According to PBEsol on r²SCAN geometries, dissolved V in RhSi in Pnma (rich limits set by the pure elements or spontaneous vacancies, ignoring other compounds) (remark: not checked against measurements) has an activation energy for interstitial diffusion at equilibrium under Rh-rich conditions, referenced to the most stable site of 3.44 eV and an activation energy for interstitial diffusion at equilibrium under Si-rich conditions, referenced to the most stable site of 4.30 eV.
According to PBEsol on r²SCAN geometries, Sb impurity in TaC in Fm-3m, no. 225 (rich limits set by the pure elements or spontaneous vacancies, ignoring other compounds) (remark: not checked against measurements) has an activation energy for interstitial diffusion at equilibrium under Ta-rich conditions, referenced to the most stable site of 12.13 eV and an activation energy for interstitial diffusion at equilibrium under C-rich conditions, referenced to the most stable site of 12.56 eV.